DFT results

InLiNa₂Cl₆ (space group R3) / r²SCAN / max. Γ phonon freq. (computed cell) 283.4 cm^-1
Cu₃SbTe₄ (space group P-43m) / optPBE-vdW / cell volume per atom 29.3 Å³ per atom